Computed values

- missing Si atom close to the SiO2/Si(111) heterointerface, 7.8 Å into the Si from interface 2, at a site bonded to 4 Si: HISS (remark: one site in one model; the same calculation in HSE06 missed its lab check) Et − Ev (+2/+1), Si 0.06 eV